crystal  symmetry  functional  DOS within ~0.2 eV of EF [states/eV per atom]
Mo3V2Nb4  No. 164  LDA  0.984